r2SCAN predicts that the (010) surface of Hf2CN (Pmmn) (film thickness 6.9 Å) (remark: doubtful: it includes the strain energy of another functional's geometry) has a surface energy of 1.86 J/m2.
SevenNet-l3i5 (machine-learned potential) predicts that the (110) surface of chalcopyrite CdGeAs2 (I-42d) (16.8 Å film) has a surface energy of 0.44 J/m2.
PET-OMat-S+D3(BJ) (machine-learned potential) predicts that the (11-20) surface of NaCaLaI6 (P312) (4.0 Å film) has a surface energy of 0.29 J/m2.
PET-OMat-S (machine-learned potential) predicts that the (110) surface of cubic HgTe (F-43m) (film thickness 9.2 Å) has a surface energy of 0.09 J/m2.
r2SCAN gives the (010) surface of Pd3P (Pnma) (11.1 Å film) (remark: doubtful: it includes the strain energy of another functional's geometry) a surface energy of 1.32 J/m2.
MACE-MPA-0 (machine-learned potential) gives the (11-20) surface of layered LiCoO2 (R-3m) (8.4 Å film) a surface energy of 1.40 J/m2.
PBE predicts that the (001) surface of orthorhombic SrCuO2 (film thickness 6.0 Å) has a surface energy of 0.88 J/m2.
r2SCAN predicts that the (11-20) surface of PtAu (P-6m2) (film thickness 7.0 Å) has a surface energy of 1.46 J/m2.
PET-OMat-S (machine-learned potential) predicts that the (110) surface of MnFeNi (I4mm) (6.9 Å film) (remark: not the ground state) has a surface energy of 2.31 J/m2.
LDA gives the (001) surface of B1 CaO (film thickness 19.4 Å) a surface energy of 0.89 J/m2. As measured, CaO (Fm-3m) has a mean surface energy of 1.37 J/m² (296 K, surface enthalpy from heat of dissolution of powder, heat of solution calorimetry).
r²SCAN+rVV10 predicts that the (111) surface of W (Im-3m) (10.9 Å film) (remark: doubtful: it includes the strain energy of another functional's geometry) has a surface energy of 4.13 J/m2. Experiment gives W (Im-3m) a mean surface energy of 2.8 J/m² (crystal-vapor).
PW91 predicts that the (111) surface of Mg2Pb (Fm-3m) (film thickness 8.0 Å) (remark: doubtful: it includes the strain energy of another functional's geometry) has a surface energy of 0.39 J/m2.
PBE predicts that the (110) surface of RhPtAl2 (P4/mmm) (film thickness 6.6 Å) has a surface energy of 1.20 J/m2.
AM05 gives the (11-20) surface of ZrNbN2 (P-6m2) (film thickness 4.6 Å) (remark: doubtful: it includes the strain energy of another functional's geometry) a surface energy of 2.73 J/m2.
PBEsol gives the (111) surface of antifluorite Mg2Ge (film thickness 7.3 Å) a surface energy of 0.65 J/m2.
r2SCAN gives the (100) surface of Ta5MoC6 (C2/m) (film thickness 4.7 Å) (remark: doubtful: it includes the strain energy of another functional's geometry) a surface energy of 3.52 J/m2.
PET-OMat-S (machine-learned potential) gives the (100) surface of GaAl2N2As (I-4m2) (film thickness 10.1 Å) a surface energy of 0.71 J/m2.
PET-OMAD-S (machine-learned potential) predicts that the (101) surface of rutile GeO2 (P4_2/mnm) (film thickness 7.3 Å) has a surface energy of 1.63 J/m2.
PBE predicts that the (11-20) surface of ferroelectric LiNbO3 (R3c) (film thickness 5.1 Å) (remark: doubtful: it includes the strain energy of another functional's geometry) has a surface energy of 0.76 J/m2.
PBEsol gives the (11-20) surface of LuScPCl (R3m) (film thickness 3.8 Å) a surface energy of 1.11 J/m2.
PBE predicts that the (010) surface of Hf2Ti2CN (Cmmm) (3.8 Å film) has a surface energy of 2.37 J/m2.
PET-OMAD-S (machine-learned potential) predicts that the (001) surface of GeSiO4 (P2/c) (7.0 Å film) has a surface energy of 1.67 J/m2.
PBE gives the (100) surface of RuIrCo (Imm2) (film thickness 6.7 Å) a surface energy of 2.76 J/m2.
r2SCAN predicts that the (010) surface of HfZrO4 (Pmmn) (7.2 Å film) (remark: doubtful: it includes the strain energy of another functional's geometry) has a surface energy of 1.22 J/m2.